Calculated properties

| Crystal | Space group | Case | Method | Remark | Result |
|---|---|---|---|---|---|
| cubic Co | Fm-3m | under uniaxial tension along [111], all other stress components relaxed | DFT (PBEsol) | past the first instability in PBEsol | spacing of the Co-Co neighbours stretched most by the load at 12.5% strain in tension 2.647 Å; spacing of the Co-Co neighbours stretched most by the load at 15% strain in tension 2.688 Å; spacing of the Co-Co neighbours stretched most by the load at 17.5% strain in tension 2.729 Å; spacing of the Co-Co neighbours stretched most by the load at 20% strain in tension 2.771 Å; spacing of the Co-Co neighbours stretched most by the load at 22.5% strain in tension 2.813 Å; spacing of the Co-Co neighbours stretched most by the load at 25% strain in tension 2.855 Å |
| cubic CoAl | Pm-3m | compression ∥ [100], all other σ_ij = 0 | DFT (r2SCAN) | run without spin, though a magnetic state lies lower at the highest stress; past the first instability in r2SCAN | length of the most stretched Co–Co bond at 20% compressive strain 3.021 Å; length of the most stretched Co–Co bond at 22% compressive strain 3.080 Å; length of the most stretched Co–Co bond at 24% compressive strain 3.129 Å; length of the most stretched Co–Co bond at 26% compressive strain 3.175 Å; length of the most stretched Co–Co bond at 28% compressive strain 3.236 Å; length of the most stretched Co–Co bond at 30% compressive strain 3.278 Å |